Calculated properties

Calculations on AgCu2SnF8 in C2/m with r²SCAN yield a shortest Cu–F distance of 1.92 Å, a shortest Sn–F distance of 1.98 Å and a shortest Ag–F distance of 2.27 Å. With r²SCAN, we obtain for orthorhombic Ga$_{2}$GeO$_{4}$F$_{2}$ in Pnma (remark: without LO-TO splitting) an ω$_{max}$(Γ) of 846 cm^-1. With r²SCAN, we obtain for pyrochlore Hg$_{2}$Sb$_{2}$O$_{7}$ a root-mean-square displacement of Hg along one axis at 0 K of 0.033 Å, a root-mean-square displacement of Sb along one axis at 0 K of 0.028 Å and a root-mean-square displacement of O along one axis at 0 K of 0.056 Å. With r²SCAN, we obtain for orthorhombic SrGe$_{2}$B$_{2}$O$_{8}$ in Pnma a heat capacity per unit mass at constant volume and 298 K of 0.531 kJ/(kg K).